DFT results

formula & case & method & remark & result \\
\hline
amorphous mixed oxide of indium, gallium and zinc in the atomic proportions 1:2:1 & O atom (bonded to 2 In and 1 Ga at 1.84 to 2.32 Å), quenched, defect-free, sample ID 6 & LAK on r2SCAN geometries & such values missed their lab check; a learned potential made the glass & ¹⁷O NMR quadrupolar coupling parameter C_Q 4.87 MHz \\
hydroxylated α-Al2O3(0001) with a bridging OH density of 15.3 nm⁻² & band of the bend of CH bonded to two C (the 5th highest in wavenumber of 9 such; 2 modes per cell) at the reacting site after the step O-H* + SiPh(OMe)3 → O-SiPh(OMe)2* + MeOH, computational cell 1.4 nm² in area & r2SCAN+rVV10 & such values missed their lab check in r2SCAN+rVV10; the product may have lower forms & minimum harmonic wavenumber among the band's modes 990 1/cm; upper end of the band's harmonic frequency range 1005 1/cm \\
reaction IrCp(CO)2* → Ir(cyclo[CCHCHCHCH])(CO)2* + H* on Ir(111) precovered with 5.0 O per nm² & slab area 1.61 × 10⁻¹⁴ cm² per cell & rev-vdW-DF2 & this method missed its lab check on clean surfaces' barriers & transition-state energy relative to the gas-phase reactant -2.27 eV; ΔE_TS relative to the clean surface (gas-phase reference for both) 0.59 eV \\
reaction of H2O2 with WO2(OH)–OWO2OH (model compound for WO3) in water that cleaves the W–O linkage but not the reagent's O–O bond & extra explicit waters: 3, etchant: 1 M, path: new group binds to the metal first & PBE0-D3(BJ)/SMD//B3LYP-D4 & this method missed its lab check; the change with temperature is unreliable; the metal has fewer neighbors than in many solids, so may react far more easily than its film; the metal may hold too few waters; ωB97M-V's barriers on metals are below measured ones; forms with a further bridge, which can be much lower, were left out & log10 of the Eyring rate constant per bond (s⁻¹) at 80 °C and 1 M etchant 5.7 \\